First-principles data

Calculations on GeRuO4 (Cmmm) with r2SCAN meta-GGA yield a net moment of 0.0 μB/atom. With r2SCAN+D4, we obtain for Ba3VSe5 (I4/mcm) (remark: the magnetic order is undecided) a net moment of 0.1 μB/atom. Calculations on AlRhBr2Cl4 (P-1) with r2SCAN+rVV10 yield a net moment of 0.0 μB/atom. With r2SCAN+rVV10, we obtain for Sr2CdS3 (P-3m1) a net moment of 0.0 μB/atom. With HSE06 hybrid DFT, we obtain for CuGa3P2S2 (Pmc21) a net moment of 0.0 μB/atom. Calculations on Cd7Zn2(OH)Se2S6Cl (Cmc21) with HSE06+D3 yield a net moment of 0.0 μB/atom. With r2SCAN meta-GGA, we obtain for BeSnAs2 (P-4m2) a net moment of 0.0 μB/atom. With B3LYP, we obtain for ZnBeGe2N4 (I-4) a net moment of 0.0 μB/atom. Calculations on InAlI4 (P21/m) with r2SCAN+rVV10 yield a net moment of 0.0 μB/atom. Calculations on Zr2(OH)2C (R-3m) with r2SCAN+D4 yield a net moment of 0.0 μB/atom. Calculations on Fe6Ga (R-3m) with r2SCAN meta-GGA yield a net moment of 2.2 μB/atom. Calculations on Al24Ge5TcO48 (P2/m) with PBE0 (remark: the magnetic order is undecided) yield a net moment of 0.0 μB/atom. With r2SCAN meta-GGA, we obtain for Sr2TaN3 (Cmc21) a net moment of 0.0 μB/atom. With HSE06 hybrid DFT, we obtain for Sn7Ge3O20 (Cmmm) a net moment of 0.0 μB/atom. Calculations on Sr7CuPd8F48 (P-1) with HSE06 hybrid DFT (remark: the magnetic order is undecided) yield a net moment of 0.0 μB/atom. With r2SCAN meta-GGA, we obtain for RbB5C7N4 (P3m1) a net moment of 0.0 μB/atom. Calculations on Sr8Ca7CrO16 (P-1) with r2SCAN meta-GGA (remark: the magnetic order is undecided) yield a net moment of 0.1 μB/atom. Calculations on SrRh2Ge2 (I4/mmm) with r2SCAN meta-GGA yield a net moment of 0.0 μB/atom. With r2SCAN meta-GGA, we obtain for full-Heusler Fe2ZrSi a net moment of 0.0 μB/atom. Calculations on LiBaGa3N4 (P42/m) with r2SCAN+rVV10 yield a net moment of 0.0 μB/atom. With r2SCAN meta-GGA, we obtain for IrB2 (Pmmn) a net moment of 0.0 μB/atom. Calculations on SrY3Si4 (Pmmn) with r2SCAN meta-GGA yield a net moment of 0.0 μB/atom. With r2SCAN+rVV10, we obtain for Cu3Ag17 (P1) a net moment of 0.0 μB/atom. With r2SCAN+rVV10, we obtain for Pd5InAl2 (Pbam) a net moment of 0.0 μB/atom.